First-principles data

* Mo3WO12 (space group P1): r²SCAN static dielectric constant 23.9
* Li2TlGaTe4 (space group I-4): GGA-PBEsol (remark: doubtful) static dielectric constant 12.8
* K2NaLiSSe (space group Pmm2), +1% biaxial strain in the (100) plane: GGA-PBEsol static dielectric constant 11.4
* Zn6TiO8 (space group Fm-3m), uniaxially strained by +0.75% along [111]: r²SCAN static dielectric constant 26.1
* Rb2HOBr (space group P21/m): GGA-PBEsol static dielectric constant 6.6
* Ba2Ag2O3 (space group C2/m): r²SCAN static dielectric constant 10.0
* c-BP, uniaxially strained by -2% along [110]: GGA-PBEsol static dielectric constant 9.5 [observed: unstrained BP (cubic, F-43m): static permittivity = 11 (298 K)]
* CsRbSiH6 (space group F-43m): DFT-LDA static dielectric constant 6.0
* Fr2SnCl4 (space group I4/mmm), lattice parameters set to Fr2GeCl4 values: GGA-PBEsol (remark: doubtful) static dielectric constant 15.2
* MgTiSe3 (space group R-3): r²SCAN (remark: doubtful) static dielectric constant 51.4
* Na2InSbI6 (space group R3): r²SCAN static dielectric constant 23.9
* KIrSe2 (space group P-3m1): r²SCAN static dielectric constant 10.3
* GeSi3C4 (space group P-4m2), uniaxially strained by -3% along [001]: GGA-PBEsol (remark: doubtful) static dielectric constant 10.6
* MgZn5GeO8 (space group Immm): r2SCAN+D3(BJ)-ATM static dielectric constant 14.8
* BaSrPBr (space group R3m): r2SCAN+D3(BJ)-ATM static dielectric constant 11.7
* AsNO (space group P32), on the lattice of PNO: r²SCAN static dielectric constant 8.9
* CsClF6 (space group R-3): r2SCAN+D3(BJ)-ATM static dielectric constant 8.3
* LaYO4 (space group P1), +3% biaxial strain in the (010) plane: r²SCAN static dielectric constant 16.5
* CaMg5P4 (space group P-3m1): r²SCAN static dielectric constant 17.0
* MgSc2GeN4 (space group I-42m), lattice parameters set to MgSc2SiN4 values: r²SCAN static dielectric constant 10.3
* Ruddlesden-Popper Ba2ZrO4 (space group I4/mmm), at a pressure of 3 GPa: r2SCAN+D3(BJ) static dielectric constant 29.7
* ScInN2 (space group Pmma): GGA-PBEsol (remark: doubtful) static dielectric constant 26.4
* Sr2BeN2 (space group I4/mmm): DFT-LDA (remark: doubtful) static dielectric constant 17.2
* CsMgH2F (space group P4/mmm): r2SCAN+D3(BJ)-ATM static dielectric constant 10.9
* GaAl2N2Sb (space group P21): GGA-PBEsol (remark: doubtful) static dielectric constant 22.5
* MgLa2SiO6 (space group I4/m), -1.2% biaxial strain parallel to (001): GGA-PBEsol static dielectric constant 23.5
* K2HgSiS2Se2 (space group C2): r²SCAN static dielectric constant 12.8
* IrSiTe (space group P21/c): GGA-PBEsol (remark: doubtful) static dielectric constant 25.1
* Sr2SiN2F2 (space group P-3m1): GGA-PBEsol static dielectric constant 7.5
* Cs2GaCl5 (space group I4mm): r²SCAN static dielectric constant 5.1
* KTlH2F4 (space group I422): GGA-PBEsol static dielectric constant 13.5
* K2CdPbO4 (space group P2/m): GGA-PBEsol (remark: doubtful) static dielectric constant 12.7